* Ti4IrAu (space group P4/mmm), on the lattice of Ti4IrCu: HSE frequency of the lowest Γ-point optical mode (negative values denote imaginary frequencies) 81.46 cm⁻¹
* ordered PbSnSeTe0.5S0.5 (space group Cm, #8), [010] axis strained uniaxially by -0.8%: r²SCAN (remark: doubtful: the cells may differ in a second way, such as a distortion that only some of them made, so their differences needn't come from the stated change) volume per atom 29 Å^3/atom
* Ba2ZnH6 (space group P-3m1), +2.4% biaxial strain in the (0001) plane: r²SCAN+D4 (remark: without LO-TO splitting) highest Γ-point phonon frequency 1208 cm⁻¹
* GaMg6Zn (space group I4/mmm, #139): HSE (remark: doubtful: it includes the strain energy of another functional's geometry) heat of formation 0.0 eV/atom